Computed values

formula  space group  case  theory  remark  result
ZrHf2S  Cmcm, No. 63  -  HSE12  -  density of states within about 0.4 eV of the Fermi level 0.371 states/eV per atom
Ta3WO6  R3, No. 146  Nb-for-Ta substitution (site 3 of 3), 1 out of 12  r²SCAN+D3(BJ)  doubtful: the cells may differ in a second way, such as a distortion that only some of them made, so their differences needn't come from the stated change  density of states within about 0.4 eV of the Fermi level 0.280 states/eV per atom
SrAg3Se3  R-3, No. 148  neutral B in an interstitial position, simulation box of 28 atoms  PBEsol  -  density of states within about 0.4 eV of the Fermi level 0.306 states/eV per atom
Pd5SnSe  P4/mmm, No. 123  neutral Sn-on-Pd antisite (11-fold site), simulation box of 28 atoms  r2SCAN  -  density of states within about 0.4 eV of the Fermi level 0.495 states/eV per atom
GaGe2Bi  I-42d, No. 122  Al-for-Ge substitution, 1 out of 16  PBEsol  -  density of states within about 0.4 eV of the Fermi level 0.172 states/eV per atom
Rh2NiZn3  P-3m1, No. 164  -  HSE06  -  density of states within about 0.4 eV of the Fermi level 0.291 states/eV per atom
SrAu4Sb  F-43m  neutral Sb-on-Au antisite, 24-atom cell  PBEsol  -  density of states within about 0.4 eV of the Fermi level 0.265 states/eV per atom
YbNiC2  Amm2, No. 38  neutral vacant C site, simulation box of 32 atoms  GAM  4f moments left out  density of states within about 0.4 eV of the Fermi level 0.199 states/eV per atom; net spin moment of the cell 0.000 μB; largest spin moment on one atom 0.000 μB
HfZr5N6  P-6m2  neutral Hf vacancy, 48-atom cell  N12  -  density of states within about 0.4 eV of the Fermi level 0.274 states/eV per atom
ZrCo2BSi  I4mm, No. 107  Ga-for-B substitution, 1 out of 5  PBEsol  -  density of states within about 0.4 eV of the Fermi level 0.571 states/eV per atom
Ti8Al15Ge  C2, No. 5  -  MS2  -  density of states within about 0.4 eV of the Fermi level 0.450 states/eV per atom
Si6C5Ge  Pm, No. 6  N-for-C substitution (site 3 of 5), 1 out of 10  r2SCAN  -  density of states within about 0.4 eV of the Fermi level 0.113 states/eV per atom